Computed values

## Si7C [R3]
r²SCAN results
formation enthalpy: 0.31 eV per atom

## rock-salt PbTe [Fm-3m], In substituting for Pb, 1 in 16
mBJ results
remark: doubtful
total spin moment per cell: 0.500 μB
largest on-site spin moment: 0.117 μB